Calculated properties

## N$_2$O adsorbate on Ru(0001) precovered with ethylcyclopentadienyl at an areal density of 1.9 nm⁻², lateral cell area: 1.59 nm²
rev-vdW-DF2 results
net Bader charge on the adsorbate: -1.31 e
work function change on adsorption: 0.07 eV
highest harmonic wavenumber of the adsorbate: 862 cm-1